Simulation summary

| Compound | Symmetry | Method | Small-sphere absorption in water over the 400–700 nm range [μm²/μm³] | Small-sphere absorption in water over the 700–1350 nm range [μm²/μm³] |
|---|---|---|---|---|
| Ga₃RhSr₄ | Pmm2 | r²SCAN | 25 | 7.4 |